[r2SCAN] chalcopyrite LiInTe2 (I-42d): D_calc = 4.69 g/cm^3, decomposition energy (negative if stable) = -39 meV/atom, energy of cohesion = 2.91 eV atom⁻¹ [measured: density 4.87 g/cm³ (tetragonal)]
[rev-vdW-DF2] Tl2HgSe2 (Pbam): D_calc = 8.32 g/cm^3, decomposition energy (negative if stable) = 28 meV/atom
[r2SCAN+rVV10] cubic ZrNi₄Zn (F4̄3m): D_calc = 8.69 g/cm^3, decomposition energy (negative if stable) = -22 meV/atom, energy of cohesion = 4.93 eV atom⁻¹, electronic density of states at the Fermi level N(EF) = 0.57 per eV per atom
[r2SCAN+rVV10] orthorhombic BaAu₂SnS₄ (I222): D_calc = 6.23 g/cm^3, decomposition energy (negative if stable) = 24 meV/atom, energy of cohesion = 4.07 eV atom⁻¹ [measured: BaAu2SnS4 (orthorhombic, C2221): density 6.34 g/cm³ (calculated from lattice parameters)]
[r2SCAN+rVV10] orthorhombic ZnGeBiAs (I2₁2₁2₁): D_calc = 6.64 g/cm^3, decomposition energy (negative if stable) = 133 meV/atom, energy of cohesion = 2.82 eV atom⁻¹, electronic density of states at the Fermi level N(EF) = 0.02 per eV per atom
[r2SCAN] hexagonal Zr₆PtBi₂ (P6̄2m): D_calc = 9.40 g/cm^3, decomposition energy (negative if stable) = -55 meV/atom, energy of cohesion = 5.54 eV atom⁻¹, electronic density of states at the Fermi level N(EF) = 0.63 per eV per atom
[r2SCAN+rVV10] tetragonal Y₄Cu₂AuSb₈ (I4̄2m): D_calc = 7.59 g/cm^3, decomposition energy (negative if stable) = 33 meV/atom, energy of cohesion = 4.20 eV atom⁻¹, electronic density of states at the Fermi level N(EF) = 0.28 per eV per atom
[r2SCAN+rVV10] orthorhombic Ac₃Al₂Sn₂ (Immm): D_calc = 7.29 g/cm^3, decomposition energy (negative if stable) = -17 meV/atom, energy of cohesion = 4.42 eV atom⁻¹, electronic density of states at the Fermi level N(EF) = 0.41 per eV per atom
[r2SCAN] orthorhombic Sc₃Ni₂Zn₃ (Cmcm): D_calc = 5.66 g/cm^3, decomposition energy (negative if stable) = 69 meV/atom, energy of cohesion = 3.62 eV atom⁻¹, electronic density of states at the Fermi level N(EF) = 0.66 per eV per atom
[r2SCAN+U] monoclinic CsO₃ (P2₁/c): D_calc = 3.67 g/cm^3, decomposition energy (negative if stable) = 3 meV/atom
[r2SCAN] warwickite-type MgGaO(BO₃): D_calc = 4.27 g/cm^3, decomposition energy (negative if stable) = -3 meV/atom, energy of cohesion = 5.74 eV atom⁻¹
[r2SCAN] tetragonal Y₄Bi₃Te (I4/mmm): D_calc = 7.43 g/cm^3, decomposition energy (negative if stable) = -2 meV/atom, energy of cohesion = 4.46 eV atom⁻¹, electronic density of states at the Fermi level N(EF) = 0.26 per eV per atom
[r2SCAN] rhombohedral Sc₅Se₄S (R3̄m): D_calc = 4.81 g/cm^3, decomposition energy (negative if stable) = 19 meV/atom, energy of cohesion = 5.21 eV atom⁻¹, electronic density of states at the Fermi level N(EF) = 0.62 per eV per atom
[r2SCAN] monoclinic SrAl₂O₄ (P2₁/c): D_calc = 3.60 g/cm^3, decomposition energy (negative if stable) = -9 meV/atom, energy of cohesion = 6.23 eV atom⁻¹
[r2SCAN+rVV10] orthorhombic KNbO₃ (Amm2): D_calc = 4.65 g/cm^3, decomposition energy (negative if stable) = -90 meV/atom, energy of cohesion = 6.06 eV atom⁻¹ [measured: density 4.62 g/cm³ (distorted perovskite)]
[r2SCAN+rVV10] triclinic CrAsS₃ (P1̄): D_calc = 3.73 g/cm^3, decomposition energy (negative if stable) = 71 meV/atom, energy of cohesion = 3.75 eV atom⁻¹
[r2SCAN] pyrophanite (MnTiO₃) (R3̄): D_calc = 4.66 g/cm^3, decomposition energy (negative if stable) = -34 meV/atom, energy of cohesion = 6.11 eV atom⁻¹ [measured: density 4.54 g/cm³ (298 K)]
[r2SCAN+rVV10] tetragonal Hg₂CdZnS₄ (I4̄2m): D_calc = 6.19 g/cm^3, decomposition energy (negative if stable) = 29 meV/atom, energy of cohesion = 2.62 eV atom⁻¹
[r2SCAN] orthorhombic LaMg₄Tl₂ (Pnnm), no spin: D_calc = 6.07 g/cm^3, energy of cohesion = 2.39 eV atom⁻¹, electronic density of states at the Fermi level N(EF) = 0.294 per eV per atom
[r2SCAN+rVV10] monoclinic Ti₅O₂ (C2/c): D_calc = 5.01 g/cm^3, decomposition energy (negative if stable) = 16 meV/atom, energy of cohesion = 6.08 eV atom⁻¹, electronic density of states at the Fermi level N(EF) = 0.38 per eV per atom
[r2SCAN] tetragonal ScMn₄Ga₄Al₄ (I4/mmm): D_calc = 5.52 g/cm^3, decomposition energy (negative if stable) = 54 meV/atom, energy of cohesion = 3.59 eV atom⁻¹, electronic density of states at the Fermi level N(EF) = 0.54 per eV per atom
[r2SCAN+U] rhombohedral Mn₂FeTaO₆ (R3): D_calc = 6.49 g/cm^3, decomposition energy (negative if stable) = 7 meV/atom
[r2SCAN] monoclinic Th₂C₂As (C2/m): D_calc = 9.28 g/cm^3, decomposition energy (negative if stable) = 9 meV/atom, energy of cohesion = 6.91 eV atom⁻¹, electronic density of states at the Fermi level N(EF) = 0.31 per eV per atom
[r2SCAN+rVV10] monoclinic Ag₂HgCl₅ (C2/c): D_calc = 4.86 g/cm^3, decomposition energy (negative if stable) = 58 meV/atom, energy of cohesion = 2.36 eV atom⁻¹